When an O atom (neighbours Zn at 2.05 Å (which has 4 O), In at 2.17 Å (5 O), In at 2.19 Å (3 O), In at 2.30 Å (6 O); 2.94 Å from the defect) at an O vacancy (charge 0; the missing O was bonded to 2 In and 1 Zn; nearest metals In at 1.8 Å, Zn at 2.2 Å, In at 2.5 Å, Ga at 3.3 Å and In at 3.6 Å) in amorphous InGaZnO4 with a low mass density of 4.75 g cm⁻³ is calculated with LAK ΔSCF on r2SCAN geometries (remark: not checked against measurements; a learned potential made the glass; includes a lasting rearrangement of the glass), the oxygen 1s core-level binding energy minus its mean value in the film without defects is 0.13 eV.